Ga on Hf's site near the interface of amorphous HfO2 on amorphous In3GaZn2O8, 1.2 Å into the amorphous HfO2 from interface 2, at a site bonded to 6 O | HSE06 (remark: one site in one model; a metastable level; this method missed its lab check) | Et − Ev (0/-1), a-In3GaZn2O8: 1.26 eV | energy from the 0/-1 transition level up to the amorphous In3GaZn2O8 CBM: 1.00 eV | Et − Ev (0/-1), a-HfO2: 1.21 eV | energy from the 0/-1 transition level up to the amorphous HfO2 CBM: 4.34 eV
interstitial O atom in the vicinity of the a-Al2O3/a-In3GaZn2O8 interface, 2.3 Å into the amorphous Al2O3 from interface 1, bonded to 2 O at charge +2, bonded to 1 Al + 1 In + 1 Zn at charge -2 | r2SCAN (remark: one site in one model; one charge is only metastable; the glass itself may hold the carrier; not converged with the cell's size; its depth differs with its charge; the same calculation in HSE06 missed its lab check) | Et − Ev (+2/+1), a-In3GaZn2O8: -0.15 eV